Computed values

Task: estimate the r²SCAN result for Sr2ZnCdO2Te2 (space group Cm, No. 8).
Answer: calculated band-gap energy 2.04 eV

Q: What does HSE06 give for Na2HgSiS2Se2 (space group Fmm2)?
A: The calculated band-gap energy is 1.69 eV.